Crystal & Space group & Functional & Remark & Transverse sound velocity v$_{t}$ of the polycrystalline aggregate [km/s] & θ$_{D}$ from the mean sound velocity [K] \\
\hline
B7 N1 P6 & R3, rhombohedral & GFN1-xTB (tight binding) & - & 7.104 & 1050 \\
N6 Nb1 Ta5 & I4/mmm, tetragonal & PBEsol & - & 2.516 & 364.7 \\
Cu2ScInW4O16 & C2 & SevenNet-0+D3(BJ) (machine-learned potential) & - & 2.286 & 336.5 \\
In2 N3 Sc1 & Imm2, orthorhombic & PBEsol & - & 2.805 & 380.6 \\
La1 Mg2 Pd2 Si4 Y1 & C222, orthorhombic & PET-OMAD-S (machine-learned potential) & - & 3.176 & 399.9 \\
Ir4Sb3AsTe4 & Cm & MACE-MPA-0 (machine-learned potential) & - & 2.512 & 293.4 \\
Ag3 Li1 S1 Se3 Ti1 & R3m, rhombohedral & PBEsol & - & 1.641 & 190.6 \\
Ag4 S2 Se1 Sn2 Te3 & P1, triclinic & PET-OMat-S (machine-learned potential) & - & 1.456 & 157.1 \\
Ag1 Cd1 Cu1 S2 Si1 Te2 & C2, monoclinic & PBEsol & - & 1.875 & 217.3 \\
HfZr2Co3Zn3In3 & Imm2 & PET-OMat-S (machine-learned potential) & - & 2.082 & 274.0 \\
BaCdCu2O4 & Cmmm & PBEsol & - & 2.329 & 310.4 \\
I4 K2 Pb1 & C2/m, monoclinic & PBEsol & - & 1.193 & 113.4 \\
Al1 Ir1 Ru1 Ta1 & Pmmm, orthorhombic & PBEsol & - & 2.704 & 368.6 \\
Co3 Ge2 Mn3 Si1 Zr3 & Imm2, orthorhombic & PBEsol & - & 3.349 & 472.4 \\
Li3MgZn6Al2 & R3m & MACE-MPA-0 (machine-learned potential) & - & 2.752 & 356.5 \\
NaLi3Br4 & Pm-3m & r2SCAN & - & 2.262 & 264.8 \\
Ca3 Ge1 O8 Si1 Sr1 & C2, monoclinic & rigid-ion Morse (force field) & - & 3.131 & 429.4 \\
Ge1 Ir6 Pb5 & R32, rhombohedral & SevenNet-0 (machine-learned potential) & - & 1.169 & 143.4 \\
Cs3 I12 Pb4 Rb1 & Pm, monoclinic & MACE-MPA-0 (machine-learned potential) & - & 0.987 & 90.19 \\
Hg4 Mg2 S5 Se1 & Cm, monoclinic & PET-OMat-S (machine-learned potential) & - & 1.712 & 192.9 \\
Al6 Mn1 Re1 Rh4 & I4/mmm, tetragonal & PET-OMat-S (machine-learned potential) & - & 3.374 & 468.0 \\
Bi1 O6 Ra2 Y1 & C2/m, monoclinic & r2SCAN & doubtful & 2.984 & 388.2 \\
Au2 Cs1 K2 P2 Rb1 & Pm, monoclinic & PBEsol & - & 1.233 & 132.9 \\
Au1 Nb1 & Cmme, orthorhombic & LDA & - & 1.642 & 216.1 \\
Au1 Br3 I1 K5 & Cm, monoclinic & PET-OMAD-S (machine-learned potential) & - & 1.371 & 136.4 \\
Au1 Co4 Ni1 & P4/mmm, tetragonal & r2SCAN & - & 2.603 & 378.7 \\
EuSb2O4I & P4/mmm & PBEsol & - & 2.421 & 310.5 \\
B2 Ga3 P5 & Imm2, orthorhombic & PBEsol & - & 4.387 & 570.0 \\
C3 V4 & C2/m, monoclinic & PBEsol & - & 5.013 & 776.8 \\
Be2 S3 Te1 Zn2 & Pm, monoclinic & PBEsol & - & 3.170 & 397.3 \\
Sc6In2GaS3 & C2/m & MACE-MPA-0 (machine-learned potential) & - & 3.061 & 370.4 \\
La2 Na1 Rb1 Te4 & P2/m, monoclinic & PBEsol & - & 1.701 & 169.0 \\